DFT results

With LAK ΔSCF on r2SCAN geometries, we obtain for a Ga atom (neighbours O at 1.83, 1.86, 1.87 and 1.89 Å; nearest metal Ga at 3.07 Å; 1.77 Å from the defect) at an O vacancy (charge +2; the missing O was bonded to 3 In and 1 Ga; nearest metals Ga at 1.8 Å, In at 2.1 Å, In at 2.1 Å, In at 2.6 Å and Ga at 3.8 Å) in amorphous In-Ga mixed oxide with a molar In-to-Ga ratio of 2:1 (remark: not checked against measurements; a learned potential made the glass; includes a lasting rearrangement of the glass; without the cell's charged background, about 0.2 eV higher per unit of positive charge) a Ga 2p core-level binding energy shift relative to the Ga average in the defect-free film of 0.03 eV.
Calculations on a metal with a share of the trapped electrons at interstitial H (charge -1; with two electrons trapped on metals) in amorphous In-Ga mixed oxide with a molar In-to-Ga ratio of 3:1 with LAK ΔSCF on r2SCAN geometries (remark: not checked against measurements; a learned potential made the glass; without the cell's charged background, about 0.2 eV higher per unit of positive charge; some sites may ionize in a larger cell; some sites aren't minima in HSE06; some sites include a lasting rearrangement of the glass; most sites are probably less stable than at charge +1) yield a mean Ga 2p core-level binding-energy shift over 8 Ga sites (relative to the Ga mean in the defect-free film) of -0.50 eV, a minimum Ga 2p core-level shift (CLS) across 8 Ga sites, referenced to the mean Ga binding energy in the defect-free film of -0.93 eV and a ΔBE(Ga 2p) relative to the Ga mean in the defect-free film (max of 8 Ga sites) of -0.20 eV.
With HSE06 ΔSCF, we obtain for a Ga atom (bonded to 3 N at 1.87 Å; 2.4 Å from the defect's centre; 1.7 Å into the Al0.25Ga0.75N from the interface at the Ga face (0001) of GaN) at an N vacancy (charge +3; 1.0 Å into the Al0.25Ga0.75N from the interface at the Ga face (0001) of GaN) in a stack of Al0.25Ga0.75N coherently grown on (0001)-oriented GaN (remark: atoms' shifts narrowly missed their lab check; one small model of the interface; the alloy is an ordered stand-in) a Ga 2p CLS vs. the same atom with the defect absent of 1.97 eV.
With LAK ΔSCF on r2SCAN geometries, we obtain for a Ga atom (neighbours O at 1.84, 1.88 and 1.90 Å; H at 1.54 Å; nearest metal In at 3.02 Å; 1.54 Å from the defect) at an O vacancy with one H 3.7 Å away (charge -1; as H on metal; the missing O was bonded to 1 In and 2 Ga; the metals nearest to the vacant site are In at 1.5 Å, In at 2.0 Å, In at 2.4 Å, In at 3.3 Å and Ga at 3.3 Å) in amorphous In-Ga mixed oxide with a molar In-to-Ga ratio of 1:1 (remark: not checked against measurements; a learned potential made the glass; it may ionize in a larger cell; metals trap two of the electrons, and in HSE06 such forms are almost never as stable as charge +1; without the cell's charged background, about 0.2 eV higher per unit of positive charge) a Ga 2p core-level binding energy shift relative to the Ga average in the defect-free film of -0.19 eV.
With r2SCAN ΔSCF, we obtain for a Ga atom (neighbours O at 1.83, 1.85, 1.85 and 1.87 Å; nearest metal Ga at 3.02 Å; 2.35 Å from the defect) at interstitial H (charge +1; as a hydroxyl; nearest metals Ga at 2.4 Å, Zn at 2.5 Å, Ga at 3.2 Å, Ga at 3.3 Å and In at 3.4 Å) in amorphous InGaZnO4 generated with a cooling rate of 270 K/ps (remark: not checked against measurements; a learned potential made the glass; without the cell's charged background, about 0.2 eV higher per unit of positive charge) a Ga 2p core-level binding energy shift relative to the Ga average in the defect-free film of 0.45 eV.
With HSE06 ΔSCF, we obtain for a Ga atom (bonded to 3 N at 1.99 to 2.03 Å and 1 Si at 2.53 Å; 0.0 Å from the defect's centre; 0.5 Å into the Al0.25Ga0.75N from the interface at the metal face (0001) of Al0.25Ga0.75N) at a Ga dangling bond (backed by three N) (charge -1; 0.5 Å into the Al0.25Ga0.75N from the interface at the metal face (0001) of Al0.25Ga0.75N) in a stack of Si3N4 on the polar faces of Al0.25Ga0.75N (remark: atoms' shifts narrowly missed their lab check; one small model of the interface; the defect has rebonded away from its first site) a shift in the gallium 2p core-electron binding energy from its mean inside the pristine Al0.25Ga0.75N of -0.51 eV.
With HSE06 ΔSCF on r2SCAN geometries, we obtain for a Mo-on-Ga substitution (Mo_Ga) in zincblende gallium arsenide (charge -1, atom: Ga with 4 As at 2.45 to 2.46 Å, 4.0 Å from the defect) (remark: such values missed their lab check, which had only other elements; one k-point can split like atoms by about 0.3 eV) a change in gallium 2p binding energy from its perfect-crystal value of -0.39 eV.
Calculations on a Ga atom (neighbours O at 1.85, 1.86 and 1.93 Å; H at 1.57 Å; nearest metal Zn at 3.02 Å; 1.57 Å from the defect) at an O vacancy holding two H (charge 0; as two H on metals; the missing O was bonded to 1 Ga and 3 Zn; nearest metals Ga at 1.7 Å, Zn at 2.2 Å, Zn at 2.4 Å, Zn at 2.5 Å and Zn at 3.3 Å) in amorphous Ga-Zn mixed oxide with a molar Ga-to-Zn ratio of 1:2 with LAK ΔSCF on r2SCAN geometries (remark: not checked against measurements; a learned potential made the glass; includes a lasting rearrangement of the glass) yield a Ga 2p core-level binding energy shift relative to the Ga average in the defect-free film of 0.06 eV.
With r2SCAN ΔSCF, we obtain for a Ga atom (neighbours O at 1.83, 1.85 and 1.87 Å; H at 1.63 Å; nearest metal Ga at 2.98 Å; 1.63 Å from the defect) at an O vacancy holding one H (charge +1; as H on metal; the missing O was bonded to 2 Ga and 1 Zn; nearest metals Ga at 1.8 Å, Zn at 1.9 Å, Ga at 2.8 Å, Ga at 3.2 Å and In at 3.5 Å) in amorphous InGaZnO_x (In/Ga/Zn molar ratio 10/1/1) (remark: not checked against measurements; a learned potential made the glass; without the cell's charged background, about 0.2 eV higher per unit of positive charge) a Ga 2p core-level binding energy shift relative to the Ga average in the defect-free film of -0.03 eV.
With HSE06 ΔSCF, we obtain for a Ga atom (bonded to 2 O at 1.78 to 2.04 Å and 2 N at 1.91 to 1.92 Å; 2.0 Å from the defect's centre; 0.7 Å into the GaN from the interface at the Ga face (0001) of GaN) at an N vacancy (charge 0; spin moment 1 μB; 1.3 Å into the GaN from the interface at the Ga face (0001) of GaN) in a stack of SiO2/GaN (polar faces) (remark: atoms' shifts narrowly missed their lab check; one small model of the interface; the mean of any spin-split line; atoms move off their sites) a shift in the gallium 2p core-electron binding energy from its mean inside the pristine GaN of 0.20 eV.
Calculations on a Ga atom (neighbours O at 1.85, 1.92 and 1.96 Å; H at 1.54 Å; nearest metal Ga at 2.91 Å; 1.54 Å from the defect) at interstitial H (charge -1; as H on metal; nearest metals Ga at 1.5 Å, Zn at 2.8 Å, Zn at 2.9 Å, Ga at 3.1 Å and Ga at 3.2 Å) in amorphous Ga-Zn mixed oxide with a molar Ga-to-Zn ratio of 1:1 with r2SCAN ΔSCF (remark: not checked against measurements; a learned potential made the glass; usually not the lowest form at this charge; without the cell's charged background, about 0.2 eV higher per unit of positive charge) yield a Ga 2p core-level binding energy shift relative to the Ga average in the defect-free film of -0.47 eV.
Calculations on a Ga atom (with a share of the trapped electrons; neighbours O at 1.88, 1.94, 2.11 and 2.24 Å; nearest metal Ga at 2.46 Å; 1.87 Å from the defect) at an O vacancy (charge 0; the missing O was bonded to 3 Ga; nearest metals Ga at 1.5 Å, Ga at 1.9 Å, Ga at 2.2 Å, Ga at 3.1 Å and Zn at 3.4 Å) in amorphous Ga-Zn mixed oxide with a molar Ga-to-Zn ratio of 2:1 with HSE06 ΔSCF on r2SCAN geometries (remark: not checked against measurements; a learned potential made the glass; includes a lasting rearrangement of the glass) yield a Ga 2p core-level binding energy shift relative to the Ga average in the defect-free film of -0.47 eV.
With PBEsol ΔSCF on r2SCAN geometries, we obtain for an Ag-on-Ga substitution (Ag_Ga) in wurtzite gallium nitride (P63mc, No. 186) (charge -2, atom: Ga with 4 N at 1.86 to 1.97 Å, 3.2 Å from the defect) (remark: such values missed their lab check, which had only other elements) a change in gallium 2p binding energy from its perfect-crystal value of -0.95 eV.
Calculations on a Ga atom (with a share of the trapped electrons; neighbours O at 1.81, 1.85 and 2.02 Å; nearest metal Ga at 2.40 Å; 1.7 Å from the defect) at an O vacancy with one H 2.3 Å away (charge -1; as H on metal; the missing O was bonded to 3 Ga; the metals nearest to the vacant site are Ga at 1.0 Å, Ga at 1.7 Å, Ga at 3.0 Å, Ga at 3.5 Å and Ga at 3.6 Å) in amorphous Ga2O3 with HSE06 ΔSCF on r2SCAN geometries (remark: not checked against measurements; a learned potential made the glass; metals trap two of the electrons; includes a lasting rearrangement of the glass; without the cell's charged background, about 0.2 eV higher per unit of positive charge) yield a Ga 2p core-level binding energy shift relative to the Ga average in the defect-free film of -0.67 eV.
With r2SCAN ΔSCF, we obtain for a Ga atom (with a share of the trapped electrons; neighbours O at 1.90, 1.96 and 2.08 Å; nearest metal In at 2.66 Å; 1.69 Å from the defect) at an O vacancy holding one H (charge -1; as H on metal; the missing O was bonded to 1 In and 2 Ga; nearest metals Ga at 1.7 Å, In at 1.9 Å, Ga at 2.1 Å, Ga at 3.1 Å and Ga at 3.6 Å) in amorphous In-Ga mixed oxide with a molar In-to-Ga ratio of 1:5 (remark: not checked against measurements; a learned potential made the glass; metals trap two of the electrons, and in HSE06 such forms are almost never as stable as charge +1; without the cell's charged background, about 0.2 eV higher per unit of positive charge) a Ga 2p core-level binding energy shift relative to the Ga average in the defect-free film of -0.16 eV.
Calculations on a N-on-O substitution next to a Ga-on-In substitution (N_O–Ga_In) in bixbyite indium oxide (charge +1, on the In site with 6 O at 2.13 to 2.23 Å, atom: Ga with 1 N at 1.92 Å and 5 O at 1.96 to 2.36 Å, part of the defect) with PBEsol ΔSCF on r2SCAN geometries (remark: such values missed their lab check, which had only other elements) yield a ΔE_B(Ga 2p) relative to Ga_In (q = 0) of 0.31 eV.
Calculations on the H interstitial next to a Te-on-P substitution (H_i–Te_P) in 3C-gallium phosphide (charge 0, atom: Ga with 1 H at 1.62 Å, 3 P at 2.34 Å and 1 Te at 3.03 Å, 1.6 Å from the defect) with r2SCAN ΔSCF (remark: such values missed their lab check, which had only other elements; one k-point can split like atoms by about 0.3 eV) yield a change in gallium 2p binding energy from its perfect-crystal value of -0.46 eV, an initial-state contribution to the Ga 2p core-level shift relative to the perfect crystal of -0.42 eV and a final-state relaxation contribution to the Ga 2p BE shift from the perfect-lattice value of -0.04 eV.
Calculations on a Ga atom (neighbours O at 1.83, 1.87 and 1.95 Å; H at 1.53 Å; nearest metal Zn at 2.78 Å; 1.53 Å from the defect) at an O vacancy with one H 3.1 Å away (charge -1; as H on metal; the missing O was bonded to 1 Ga and 2 Zn; the metals nearest to the vacant site are Zn at 1.6 Å, Ga at 1.6 Å, Zn at 2.2 Å, Zn at 2.6 Å and In at 3.3 Å) in amorphous InGaZnO_x (In/Ga/Zn molar ratio 2/1/1) with HSE06 ΔSCF on r2SCAN geometries (remark: not checked against measurements; a learned potential made the glass; the structure isn't a minimum in HSE06; it may ionize in a larger cell; metals trap two of the electrons, and in HSE06 such forms are almost never as stable as charge +1; without the cell's charged background, about 0.2 eV higher per unit of positive charge) yield a Ga 2p core-level binding energy shift relative to the Ga average in the defect-free film of 0.21 eV.
With r2SCAN ΔSCF, we obtain for a Ga atom (with a share of the trapped electrons; neighbours O at 1.85, 1.86 and 1.90 Å; nearest metal Ga at 2.39 Å; 3.2 Å from the defect) at interstitial H (charge -1; as a hydroxyl; nearest metals Ga at 2.5 Å, Ga at 2.5 Å, Ga at 2.5 Å, Zn at 2.6 Å and Ga at 3.2 Å) in amorphous Ga-Zn mixed oxide with a molar Ga-to-Zn ratio of 5:1 (remark: not checked against measurements; a learned potential made the glass; metals trap two of the electrons; without the cell's charged background, about 0.2 eV higher per unit of positive charge) a Ga 2p core-level binding energy shift relative to the Ga average in the defect-free film of -0.77 eV.
Calculations on a Ga atom (bonded to 2 N at 1.92 to 1.95 Å and 2 O at 1.93 to 1.97 Å; 1.8 Å from the defect's centre; 0.9 Å into the GaN from the interface at the Ga face (0001) of GaN) at an N vacancy (charge +3; 1.5 Å into the GaN from the interface at the Ga face (0001) of GaN) in a stack of Al2O3/GaN(0001) interface with PBEsol ΔSCF on HSE06 geometries (remark: atoms' shifts narrowly missed their lab check; one small model of the interface; the glass has partly ordered; includes a wider rearrangement of the stack; atoms move off their sites) yield a Ga 2p CLS vs. the same atom with the defect absent of 1.56 eV, a Ga 2p ΔBE, initial-state part (with defect minus without, same atom) of 1.51 eV and a core-hole screening contribution to the Ga 2p shift with respect to the same atom in the absence of the defect of 0.05 eV.
Calculations on a metal with a share of the trapped electrons at an O vacancy (charge 0) in amorphous InGaZnO_x (In/Ga/Zn molar ratio 3/1/2) with r2SCAN ΔSCF (remark: not checked against measurements; a learned potential made the glass; some sites include a lasting rearrangement of the glass) yield a mean Ga 2p core-level binding-energy shift over 6 Ga sites (relative to the Ga mean in the defect-free film) of -0.32 eV, a minimum Ga 2p core-level shift (CLS) across 6 Ga sites, referenced to the mean Ga binding energy in the defect-free film of -0.56 eV, a ΔBE(Ga 2p) relative to the Ga mean in the defect-free film (max of 6 Ga sites) of -0.11 eV and a 1-sigma scatter of the Ga 2p core-electron binding energy shift (ΔCEBE) across 6 sites where the atom concerned is gallium of 0.21 eV.
Calculations on a Ga atom (with a share of the trapped electrons; neighbours O at 1.91, 1.91 and 1.95 Å; nearest metal Ga at 2.48 Å; 1.52 Å from the defect) at an O vacancy (charge 0; the missing O was bonded to 1 In and 2 Ga; nearest metals Ga at 1.5 Å, Ga at 1.8 Å, In at 2.9 Å, In at 2.9 Å and Zn at 3.2 Å) in amorphous InGaZnO_x (In/Ga/Zn molar ratio 1/2/1) with r2SCAN ΔSCF (remark: not checked against measurements; a learned potential made the glass) yield a Ga 2p core-level binding energy shift relative to the Ga average in the defect-free film of -0.49 eV.
Calculations on a Ga atom (bonded to 4 O at 1.82 to 1.90 Å; 3.8 Å from the defect's centre; 2.8 Å into the amorphous InGaZnO4 from the interface) at interstitial O (charge 0; 6.2 Å into the amorphous InGaZnO4 from the interface) in a stack of a-SiO2/a-InGaZnO4 stack with r2SCAN ΔSCF on HSE06 geometries (remark: atoms' shifts narrowly missed their lab check; one small model of the interface; includes a wider rearrangement of the stack; atoms move off their sites) yield a Ga 2p core-level shift with respect to the mean binding energy in the interior of a-InGaZnO4 without the defect of -0.05 eV.
With LAK ΔSCF on r2SCAN geometries, we obtain for a Ga atom (neighbours O at 1.89, 1.92, 1.97 and 2.13 Å; H at 1.68 Å; nearest metal Ga at 3.02 Å; 1.68 Å from the defect) at an O vacancy with one H 3.6 Å away (charge -1; as H on metal; the missing O was bonded to 1 In and 2 Ga; the metals nearest to the vacant site are In at 1.5 Å, Ga at 1.7 Å, In at 2.5 Å, Ga at 3.0 Å and Ga at 3.3 Å) in amorphous In-Ga mixed oxide with a molar In-to-Ga ratio of 1:2 (remark: not checked against measurements; a learned potential made the glass; metals trap two of the electrons, and in HSE06 such forms are almost never as stable as charge +1; without the cell's charged background, about 0.2 eV higher per unit of positive charge) a Ga 2p core-level binding energy shift relative to the Ga average in the defect-free film of 0.08 eV.